DFT results

[CCSD(T)//ωB97X-D3(BJ)] gas-phase ion-pair formation e⁻ + GeMe(SiH3) → Ge(SiH3)⁺ + CH3⁻ + e⁻ (remark: not checked against measurements): thermochemical threshold energy at 0 K = 10.12 eV
[PBEsol ΔSCF on r2SCAN+rVV10 geometries] Ru(0001)-p(2×2)-O (θ = 1/4, hcp sites), Cl atom (in Cl3OW; bonded to W) of reacted WOCl4 (split into Cl3OW (on O and Ru) and Cl (on Ru)), adsorbed at an areal density of 0.99/nm² (remark: not checked against measurements; other products may be lower): core-level Cl 2p3/2 binding-energy shift (relative to Cl bonded to W in gaseous WOCl4, after adding the adsorbate-free surface's work function) = -2.73 eV